Calculated properties

[r²SCAN+rVV10] orthorhombic antipolar HfO₂ (space group No. 61, Pbca) containing gadolinium on 6.25% of its cation sites and charge-balancing oxygen vacancies on 1.56% of its O sites, epitaxially strained to the (001) plane of the polar phase at -3% biaxial strain, in its own lowest-energy orientation, single Hf₃₀Gd₂O₆₃ SQS: average Bader charge of Gd = 2.20 e, average Bader charge of Hf = 2.72 e, average Bader charge of O = -1.36 e